## BrNaO2Sr2 (R-3m)
AM05 results
calculated smallest direct gap: 2.475 eV

## 15R-SiC (R3m), +0.8% biaxial strain in the (11-20) plane
DFT-HSE06 results
calculated smallest direct gap: 4.226 eV
energy relative to the unstrained cell: 2.369 meV/atom
mean in-plane stress, positive in tension: 4.566 GPa
lab value: unstrained SiC (3C, F-43m): smallest direct gap = 6.0 eV (298 K)

## CaO4Rb2Th (P2/m)
HISS results
calculated smallest direct gap: 5.359 eV

## CHf2N4 (P-3m1)
optB88-vdW results
calculated smallest direct gap: 2.726 eV